First-principles data

r2SCAN on r2SCAN+rVV10 geometries gives the reaction Si-H + CH3OH → Si-OCH3 + H2 of one molecule with one Si-H bond in a-SiCN:H with 39 at.% H (modeled as Si36N22C28H54) (one representative site: d(Si–H) = 1.49 Å, attacked Si neighbors 1 H + 2 N + 1 C, leaving H neighbors 1 Si) (remark: not checked against measurements; the glass is a bond-switching model) an E(pre-reaction complex) − E(empty glass) − E(free molecule) of -0.22 eV. PBE0-D3(BJ) on r2SCAN+rVV10 geometries gives the reaction Si-OH + HF → Si-F + H2O of one molecule with one Si-OH bond in SiO2 (amorphous, Si:OH = 6:1, model formula Si36O75H6) (one representative site: d(Si–O) = 1.61 Å, ∠Si–O–H = 127°, attacked Si neighbors 4 O, leaving O neighbors 1 H + 1 Si) (remark: not checked against measurements; the glass is a bond-switching model) an E(pre-reaction complex) − E(empty glass) − E(free molecule) of -0.45 eV. r2SCAN+rVV10 predicts that the reaction P=O + HF → P(F)-OH of one molecule with one P=O bond in BPSG (Si28B6P4O75 model, Si:B:P = 14:3:2) (at a 1.45 Å bond chosen as representative, where the P under attack has four O neighbors at 1.45, 1.54, 1.57 and 1.60 Å and the O of the double bond is bonded to 1 P) (remark: not checked against measurements; the glass is a bond-switching model) has an E(pre-reaction complex) − E(empty glass) − E(free molecule) of -0.29 eV. PBE0-D3(BJ) on r2SCAN+rVV10 geometries gives the reaction Si-CH3 + H2O → Si-OH + CH4 of one molecule with one Si-CH3 bond in methyl-terminated OSG (SiCOH) with Me/Si ≈ 0.33 (Si30C10O55H30 cell) (at one 1.83 Å bond picked as typical, with the attacked Si bonded to O at 1.61, O at 1.62, O at 1.64 and C at 1.83 Å, and the leaving C to 3 H and 1 Si at angles of 110°, 111° and 112° to the bond) (remark: not checked against measurements; the glass is a bond-switching model) an E(pre-reaction complex) − E(empty glass) − E(free molecule) of -0.26 eV. r2SCAN on r2SCAN+rVV10 geometries gives the reaction Si-N + NH3 → Si-NH2 + H-N of one molecule with one Si-N bond in Hf2Si2O5N2 in non-crystalline form (for one typical Si–N bond of length 1.69 Å, Si bound to 2 O and 2 N, departing N bound to 3 Si, Si–N–Si angles of 120° and 151° to this bond) (remark: not checked against measurements; a learned potential made the glass; other bonds change too; the search is unsure in glasses with a metal) an E(pre-reaction complex) − E(empty glass) − E(free molecule) of -1.32 eV. r2SCAN on r2SCAN+rVV10 geometries predicts that the reaction Si-O + H2 → Si-H + H-O of one molecule with one Si-O bond in Si27C18O45H54 model of organosilicate glass (SiCOH) with a methyl-to-silicon ratio of 2:3 (at a typical Si–O–Si linkage of 145°, breaking bond 1.61 Å, target Si bonded to 4 O, leaving O to 2 Si) (remark: not checked against measurements; the glass is a bond-switching model) has an E(pre-reaction complex) − E(empty glass) − E(free molecule) of -0.03 eV. rev-vdW-DF2 on r2SCAN+rVV10 geometries predicts that the reaction Si-C + NH3 → Si-NH2 + H-C of one molecule with one Si-C bond in a-SiC:H with 42 at.% H (modeled as Si40C44H60) (at one typical 1.91 Å bond of the attacked SiC4 unit, leaving-group C attached to 1 H and 3 Si, its other bonds at 107°, 111° and 115° to this one) (remark: not checked against measurements; the glass is a bond-switching model) has an E(pre-reaction complex) − E(empty glass) − E(free molecule) of 1.98 eV. rev-vdW-DF2 on r2SCAN+rVV10 geometries predicts that the reaction Si-N + H2O → Si-OH + H-N of one molecule with one Si-N bond in amorphous SiOCN containing 11 atomic percent hydrogen (modeled as Si40O40N18C10H14) (at a representative 1.73 Å Si–N bond, attacked Si coordinated by 2 O, 1 N and 1 C, leaving N by 3 Si at 116° and 118° to the bond) (remark: not checked against measurements; the glass is a bond-switching model) has an E(pre-reaction complex) − E(empty glass) − E(free molecule) of -0.58 eV.